Calculations on hexagonal Co2MnCs3F9 [No. 194] with r²SCAN yield a net magnetic moment of 0.00 μB/atom.
Calculations on rhombohedral In2PBi [No. 160] with LAK yield a density of states within about 0.2 eV of the Fermi level of 0.114 states/eV per atom.
With PBEsol, we obtain for orthorhombic Sn2Sr3O7 [No. 63] a formation energy of -2.44 eV/atom.
Calculations on tetragonal InTe [No. 140] with r2SCAN+SOC (remark: without LO-TO splitting) yield a highest zone-center phonon frequency of 186 cm-1.